DFT results

When MnPt6Zn5 (010) [#65] (slab thickness = 18.1 Å) is calculated with MACE-MPA-0 (machine-learned potential) (remark: not the ground state), the surface energy is 1.39 J/m2.
We ran PBEsol on As2BaMgSr (110) [#36] (slab thickness = 13.1 Å) and found that its surface energy is 0.90 J/m2.
We ran LDA on GePtS (100) [#29] (slab thickness = 8.8 Å) (remark: doubtful: it includes the strain energy of another functional's geometry) and found that its surface energy is 1.37 J/m2.
When the (10-10) surface of Y3AsS2 [P-3m1] (3.4 Å film) is calculated with SOGGA (remark: doubtful: it includes the strain energy of another functional's geometry), the surface energy is 1.31 J/m2.
When Ti2V4W3 (10-10) [#164] (slab thickness = 11.3 Å) is calculated with HSE06 (remark: doubtful: it includes the strain energy of another functional's geometry), the surface energy is 3.02 J/m2.
We ran PBEsol on the (110) surface of MnPt4Ni5 [P4/m] (8.4 Å film) and found that its surface energy is 2.71 J/m2.
When AgAsIn2Se2 (100) [#119] (slab thickness = 8.5 Å) is calculated with GAM, the surface energy is 0.34 J/m2.
When IrRu3 (11-20) [#187] (slab thickness = 4.0 Å) is calculated with PBEsol, the surface energy is 3.62 J/m2.
We ran vdW-DF3-opt1 on the (100) surface of BaCuAlSi2 [I-4m2] (4.3 Å film) (remark: doubtful: it includes the strain energy of another functional's geometry) and found that its surface energy is 0.96 J/m2.
When Bi2GeZr6 (10-10) [#189] (slab thickness = 13.2 Å) is calculated with LDA (remark: doubtful: it includes the strain energy of another functional's geometry), the surface energy is 1.48 J/m2.
When AuIrLa3 (110) [#63] (slab thickness = 11.9 Å) is calculated with vdW-DF-cx (remark: doubtful: it includes the strain energy of another functional's geometry), the surface energy is 1.28 J/m2.
We ran PET-OMat-S (machine-learned potential) on Cu2MgS2Se2Si (110) [#42] (slab thickness = 11.0 Å) and found that its surface energy is 0.58 J/m2.
When Pb2SrTe3 (11-20) [#164] (slab thickness = 9.2 Å) is calculated with sX-LDA (remark: doubtful: it includes the strain energy of another functional's geometry), the surface energy is 0.46 J/m2.
We ran LDA on the (11-20) surface of CaGeSeO6 [P312] (9.8 Å film) (remark: doubtful: it includes the strain energy of another functional's geometry) and found that its surface energy is 1.33 J/m2.
When BaS4Sr3 (110) [#123] (slab thickness = 9.1 Å) is calculated with PBEsol, the surface energy is 0.40 J/m2.
We ran HISS+SOC on the (010) surface of SrLaCuSe3 [P21/m] (4.1 Å film) (remark: doubtful: it includes the strain energy of another functional's geometry) and found that its surface energy is 0.53 J/m2.